HSE03 gives a (100)-oriented In$_4$TlI$_5$ surface (#71) (7.2 Å slab) an ionization potential (IP) of 4.99 eV.

mTASK gives a (110)-oriented Nb$_2$Mg$_2$O$_7$ surface (#12) (5.2 Å slab) an ionization potential (IP) of 7.34 eV.